{"formula": "O3 Rb3 Ru1", "sg": "Cmcm", "xc": "DFT (r2SCAN)", "closest Ru–O contact distance [Å]": 1.81, "closest Rb–O contact distance [Å]": 2.80}
{"formula": "Ba2 N3 Np1", "sg": "Cmme", "xc": "DFT (r2SCAN)", "closest Np–N contact distance [Å]": 1.96, "closest Ba–N contact distance [Å]": 2.83}
{"formula": "Cu3 Mn1 O16 P4", "sg": "Pm", "xc": "r2SCAN+U", "closest P–O contact distance [Å]": 1.52, "closest Cu–O contact distance [Å]": 1.82, "closest Mn–O contact distance [Å]": 1.86}
{"formula": "YPd14In", "sg": "P4/mmm", "xc": "DFT (r2SCAN)", "Pd–Pd nearest-neighbor distance [Å]": 2.77, "closest Pd–In contact distance [Å]": 2.82, "closest Y–Pd contact distance [Å]": 2.82}
{"formula": "P2 Pt1 Sr3", "sg": "Pnma", "xc": "r2SCAN+rVV10", "closest Pt–P contact distance [Å]": 2.51, "closest Sr–Pt contact distance [Å]": 2.98, "closest Sr–P contact distance [Å]": 3.06}
{"formula": "terlinguaite (Hg2OCl)", "xc": "DFT (r2SCAN)", "closest Hg–O contact distance [Å]": 2.03, "closest Hg–Cl contact distance [Å]": 2.60}
{"formula": "N2 Np1 Rb1", "sg": "C2/m", "xc": "DFT (r2SCAN)", "closest Np–N contact distance [Å]": 1.98, "closest Rb–N contact distance [Å]": 3.05}
{"formula": "C18H20N4O8", "sg": "P-1", "xc": "r2SCAN+rVV10", "closest H–N contact distance [Å]": 1.02, "closest H–O contact distance [Å]": 1.05, "closest C–H contact distance [Å]": 1.08, "closest C–O contact distance [Å]": 1.22, "closest C–N contact distance [Å]": 1.33}
{"formula": "NpI4", "sg": "C2/c", "xc": "r2SCAN+rVV10", "closest Np–I contact distance [Å]": 2.88}
{"formula": "Sn1 Ta5", "sg": "Cmmm", "xc": "DFT (r2SCAN)", "Ta–Ta nearest-neighbor distance [Å]": 2.83, "closest Ta–Sn contact distance [Å]": 2.89}
{"formula": "Ga4 In1 La2 Pt3", "sg": "P-4m2", "xc": "DFT (r2SCAN)", "closest Pt–Ga contact distance [Å]": 2.47, "closest In–Ga contact distance [Å]": 2.68, "closest La–Ga contact distance [Å]": 3.32}
{"formula": "B2 P1 Rh5 Sc2", "sg": "P4/mbm", "xc": "DFT (r2SCAN)", "closest Rh–B contact distance [Å]": 2.22, "closest Rh–P contact distance [Å]": 2.56, "closest Sc–B contact distance [Å]": 2.58}
{"formula": "La5Sn2Bi", "sg": "I4/mcm", "xc": "DFT (r2SCAN)", "closest La–Sn contact distance [Å]": 3.27, "closest La–Bi contact distance [Å]": 3.58}
{"formula": "Co2Zn2Ga", "sg": "P4/mbm", "xc": "DFT (r2SCAN)", "Co–Co nearest-neighbor distance [Å]": 2.24, "closest Co–Ga contact distance [Å]": 2.30, "closest Co–Zn contact distance [Å]": 2.55}
{"formula": "Ga1 Rh1 S3", "sg": "Pnma", "xc": "DFT (r2SCAN)", "closest Ga–S contact distance [Å]": 2.27, "closest Rh–S contact distance [Å]": 2.38}
{"formula": "BaSrZnSe3", "sg": "Pnma", "xc": "r2SCAN+rVV10", "closest Zn–Se contact distance [Å]": 2.43, "closest Sr–Se contact distance [Å]": 3.16, "closest Ba–Se contact distance [Å]": 3.20}